Calculated properties

rev-vdW-DF2//r²SCAN+rVV10 gives the etch step (*Si)3CH + O(g) → (*Si)3C• + OH(g) (O• taking H) on 4H-SiC(000-1):H (1 ML, one H per top C atom) (periodic surface cell, 0.98 nm² in area) (remark: not checked against measurements; on the hexagonally stacked one of this polytype's two terraces; the gas has taken charge in one state, which semilocal DFT tends to put too low) a reactant adsorption energy before reaction (negative means binding) of -0.65 eV.
RPBE gives a 6-atom In cluster on bare C54-TiSi2(001) (non-reacted adsorption configuration) (remark: the same calculation in r2SCAN+rVV10 missed its lab check; the thin slab distorts; the surface is metastable, as it has a lower form) a heaped or upright form energy, taken relative to the flat-lying form of -0.05 eV.
PBEsol on HSE06 geometries predicts that Hf-site Sr neighboring Hf-site Ti in HZO (Pc) (polar orthorhombic phase, Hf and Zr in alternate (001) planes, charge -1, spin 1/2, about C1 symmetry, nucleus: Sr with 8 O at 2.33 to 3.02 Å, part of the defect, 2.33 Å from the atom with the most spin) (remark: this charge is never the stable one; the sign means little, as η is near 1) has a ⁸⁷Sr quadrupolar coupling constant C_Q of -31.7 MHz.
optB88-vdW//rev-vdW-DF2 predicts that the loss of one H atom from adsorbed CH3CH2I to the Ru(0001) surface, leaving CH2CH2I* and H*, at a CH2CHCHCH2 precoverage of 2.0 per nm² (slab area 1.02 × 10⁻¹⁴ cm² per cell) (remark: the same calculation in rev-vdW-DF2 missed its lab check on clean surfaces' barriers; any barrier to entering the layer is left out; the saddle is mainly another motion than the bond's breaking; further bonds break past the saddle; the top lies below the separated reactants or products) has a transition-state energy referenced to the vapor-phase reactant of -1.13 eV.